crystal	symmetry	measured	method	computed direct band gap [eV]
O2Sn	I4/m	O2Sn (P42/mnm): band gap = 3.5 eV (n-type electrode)	HSE06 hybrid DFT	3.793